Computed values

tetragonal Be2SrP2 (space group I4/mmm, tetragonal) by hybrid DFT (HSE06) → theoretical minimum direct band gap 1.49 eV
Li6Mn3Sn5O16 (space group P2/m) by r2SCAN+U (remark: the magnetic order is undecided) → net magnetic moment μ 0.17 μB/atom
tetragonal MgCaTe2 (space group P4/nmm, tetragonal) by hybrid DFT (HSE06) → theoretical Eg 1.41 eV
c-Zr3N4 (space group I-43d, cubic) by DFT (r2SCAN) → enthalpy of formation -1.75 eV per atom
orthorhombic AlCu4Gd (space group Cmmm, orthorhombic) by DFT (r2SCAN) → enthalpy of formation -0.31 eV per atom
rhombohedral YAgS2 (space group R-3m, rhombohedral) by DFT (r2SCAN) → volumetric mass density 5.05 g/cm3, decomposition energy (negative if stable) 35 meV/atom, crystal binding energy relative to isolated atoms 4.76 eV per atom
hexagonal BeLiN (space group P63/mmc, hexagonal) by r2SCAN+rVV10 → net magnetic moment μ 0.00 μB/atom
cinnabar-type HgSe by r2SCAN+D4 → enthalpy of formation -0.26 eV per atom; vs expt.: HgSe (F-43m): formation enthalpy = -59.5 kJ/mol (298 K)